Computed values

(010) facet of YF3, ligand transfer F* + BCl3 → Cl* + BFCl2, which hands Cl to a top Y atom (originally bonded to 8 F), 1.66 nm² surface cell
functional: r²SCAN+rVV10
Cl-Y distance of the newly formed bond in the product: 2.73 angstrom